Calculated properties

Ru₂Al₃ (I4/mmm, #139), Li(Ru) defect, 25% Li doping / vdW-DF3-opt1 / electronic density of states near the Fermi level (within about 0.4 eV): 0.359 states/eV per atom
PtAl2In2Ga (P-4m2) / r²SCAN-L / electronic density of states near the Fermi level (within about 0.4 eV): 0.306 states/eV per atom / ΔH_mix relative to PtAl₄Ga (P4/mmm) and PtIn₄Ga (P4/mmm): 82.71 meV/atom